Computed values

With BEEF-vdW, we obtain for a neutral silver-site vacancy (V_Ag) in HfAuAg (I4mm, tetragonal) (calculated in a cell of 27 atoms) a density of states within about 0.4 eV of the Fermi level of 0.550 states/eV per atom.

Calculations on Ba₂Zn₃In₄Sn (P4̄m2, tetragonal) with rMS-RPBEl yield a density of states within about 0.4 eV of the Fermi level of 0.383 states/eV per atom.

Calculations on a (101̄0)-oriented CsVI₃ surface (P6₃/mmc, hexagonal) (t_film = 20.7 Å) with r²SCAN+D3(BJ)-ATM (remark: not the ground state) yield an ionization energy of 3.8 eV.

With DFT-r2SCAN, we obtain for a carbon atom occupying a nitrogen lattice site (C_N) in Mn₃AuN (Pm3̄m, cubic) (substituted fraction x = 1/8) (remark: not the ground state) a density of states within about 0.4 eV of the Fermi level of 0.285 states/eV per atom, a spin polarisation near the Fermi level of -9.98 %, a net spin moment of the cell of 87.51 μB and a largest spin moment on one atom of 3.472 μB.